Calculated properties

## 3R-InCuO2, gadolinium-for-indium substitution, on 1 of 7 sublattice sites
r²SCAN results
substitutional energy: -4.35 eV

## AlAg2AsS4 (space group P1, triclinic), neutral sulfur monovacancy (site 2 of 4), supercell size: 32 atoms
HSE06 results
calculated largest energy gap near the Fermi level: 1.921 eV
calculated HOMO-LUMO gap: 1.921 eV

## Rb6TeSe5 (space group P31m, trigonal)
SevenNet-0+D3(BJ) (machine-learned potential) results
remark: doubtful: it relaxed to a cell whose proportions differ from the given one's by over 8%
bulk elastic modulus: 18 GPa

## Bi2Ba4O (space group P2_1/m, monoclinic), neutral copper at an interstitial site, vs. pure elements, 28 atoms/cell
optB88-vdW results
remark: doubtful: it includes the strain energy of another functional's geometry
formation energy E_f: 1.46 eV

## TiCu3Ag5 (space group Imm2)
HSEsol results
calculated E_g: 0.00 eV

## Ni4Pt4Fe (space group I4/mmm, tetragonal)
EAM (force field) results
V/N: 12.4 Å³ per atom

## Cu5Au4Ni (space group P4/mmm, tetragonal)
GGA-PBEsol results
DOS within ~0.2 eV of E_F: 0.359 states/eV per atom

## Al3Ru4B2 (space group P4/mmm, tetragonal), germanium-for-aluminum substitution (next to 2 Al, 4 B and 8 Ru), on 1 of 12 sublattice sites
r²SCAN results
DOS within ~0.4 eV of E_F: 0.243 states/eV per atom

## NiAs-type PdTe, hafnium-for-palladium substitution, on 1 of 16 sublattice sites
vdW-DF-C09 results
DOS within ~0.4 eV of E_F: 0.548 states/eV per atom

## HfSrP2(11-20) surface (space group R3m, rhombohedral), 5.7 Å thick layer
HISS results
calculated direct band gap: 0.860 eV

## PtSrTeO6(11-20) surface (space group P312, trigonal), 5.2 Å thick layer
HSE06 results
calculated E_g: 1.61 eV

## ScCr2AlO6 (space group R3), neutral Li interstitial, 40-atom cell
PBE0 results
calculated HOMO-LUMO gap: 1.750 eV
total spin moment per cell: 23 μ_B
maximum atom-resolved spin moment: 2.602 μ_B

## Y3GaS6 (space group Cmc21)
AM05 results
remark: doubtful: it includes the strain energy of another functional's geometry
ΔH_f: -1.86 eV atom⁻¹

## Ti3Ir (space group Fm-3m), (110) surface, 11.0 Å film
rev-vdW-DF2 results
DOS within ~0.2 eV of E_F: 1.599 states/eV per atom

## BaSbAs(010) surface (space group P2_1/m, monoclinic), 4.3 Å thick layer
r2SCAN+SOC results
work function Φ: 3.85 eV

## MgAgInSe3 (space group Cm), (010) surface, 4.2 Å film
r²SCAN results
surface energy per unit area: 0.34 J/m2

## PtSnS2Te2 (space group P3m1, trigonal), arsenic-for-sulfur substitution (site 1 of 2), on 1 of 8 sublattice sites
vdW-DF results
remark: doubtful: it includes the strain energy of another functional's geometry
substitutional energy: 1.19 eV

## ordered In0.5Ga0.5P (space group R-3m, rhombohedral)
HSEsol results
calculated largest energy gap near the Fermi level: 0.586 eV
calculated HOMO-LUMO gap: 0.586 eV
experiment: In0.5Ga0.5P (alloy, F-43m): band gap = 1.9 eV (298 K, direct, random alloy (disordered Ga/In))

## ScTe (space group P4/nmm), (110) surface, 11.3 Å film
BEEF-vdW results
remark: doubtful: it includes the strain energy of another functional's geometry
surface energy per unit area: 0.35 J/m2

## LaPd3In2 (space group P63/mmc)
BEEF-vdW results
DOS within ~0.4 eV of E_F: 0.537 states/eV per atom

## TiZr2O6(100) surface (space group P4_2/mnm, tetragonal), 7.1 Å thick layer
r²SCAN results
surface energy per unit area: 1.21 J/m2

## AlFeRuTa (space group F-43m, cubic)
r²SCAN results
a-axis length: 6.023 Å
mass density: 11.09 g/cm³
mean nearest-neighbour (NN) spacing: 2.608 Å
minimum interatomic distance: 2.608 Å

## ordered Ga0.8Al0.2As0.2Sb0.8 (space group R3m, rhombohedral)
GGA-PBEsol results
DOS within ~0.4 eV of E_F: 0.052 states/eV per atom

## LaZr8 (space group I4/mmm), (001) surface, 6.8 Å film
GGA-PBEsol results
DOS within ~0.2 eV of E_F: 1.666 states/eV per atom

## Mn3Ga, (10-10) film, about 9 Å thick, with Al for the outermost Ga
PBEsol+DMFT results
max. long-lived d moment (PM state): 2.086 μ_B
largest instantaneous d-electron local moment: 2.769 μ_B

## HgK2Te2(010) surface (space group C2/m, monoclinic), 10.6 Å thick layer
SG4 results
remark: doubtful: it includes the strain energy of another functional's geometry
surface energy per unit area: 0.10 J/m2

## Sn2Sr3O7 (space group Cmcm, orthorhombic), sulfur-for-oxygen substitution (site 2 of 4), on 1 of 14 sublattice sites
SG4 results
calculated largest energy gap near the Fermi level: 1.372 eV
calculated HOMO-LUMO gap: 1.372 eV

## In2Ru2LaB (space group P4/mmm, tetragonal), neutral lanthanum monovacancy, supercell size: 24 atoms
HSE06 results
DOS within ~0.4 eV of E_F: 0.345 states/eV per atom

## WPtSrO6(11-20) surface (space group P312, trigonal), 5.2 Å thick layer
r²SCAN results
remark: doubtful: a missing or small moment may come from starting with too little spin, or none
surface energy per unit area: 0.92 J/m2

## Bi2InY (space group P4/mmm, tetragonal)
LDA results
remark: doubtful: it includes the strain energy of another functional's geometry
ΔH_f: -0.45 eV atom⁻¹

## Fe3Ge (space group Fm-3m), Ga substituting for Ge, 1 in 8
r²SCAN results
DOS within ~0.4 eV of E_F: 0.789 states/eV per atom
DOS spin polarization near E_F: -51.99 %
total spin moment per cell: 57.37 μ_B
maximum atom-resolved spin moment: 2.694 μ_B

## NiPt2Cr (space group I-4m2, tetragonal), gold-for-nickel substitution, on 1 of 8 sublattice sites
OFR2 results
DOS within ~0.4 eV of E_F: 1.121 states/eV per atom
total spin moment per cell: 0.004 μ_B
maximum atom-resolved spin moment: 2.692 μ_B